Simulation summary

crystal; space group; case; functional; remark; result
C49 Si2Ti; Cmcm; Cd_Si defect (12-fold site), site fraction 1/20; r²SCAN; -; substitution energy E_sub 1.51 eV
NSc2Zn; Cmcm; (001) surface, thickness t = 4.4 Å; optB88-vdW; -; work function Φ 2.66 eV
CdFRaSb; P4/nmm; As_Sb defect, site fraction 1/8; HSE12s; -; "calculated largest gap near EF 0.832 eV; calculated electronic gap between occupied and empty levels 0.832 eV"
Hf2NbTe6; -; V_Te⁰ defect (next to 3 Hf) in a sheet, simulation box of 27 atoms; LDA; doubtful; work function Φ 5.03 eV
wurtzite-stannite Cu2MgS4Si; -; Ti_Cu defect, site fraction 1/8; PET-OMat-S (machine-learned potential); -; substitution energy E_sub 0.73 eV
Mg7NiO8; P4/mmm; Cu_Mg defect (site 3 of 4), site fraction 1/28; PBEsol; doubtful; substitution energy E_sub 4.58 eV
Nb2Mo3Se10; -; sheet; HSE06; -; density of states N(E) averaged over approximately EF ± 0.4 eV 0.155 states/eV per atom
GeSbTe3; R3m; ultrathin sheet, layer number N = 1; r²SCAN; doubtful; density of states N(E) averaged over approximately EF ± 0.2 eV 0.428 states/eV per atom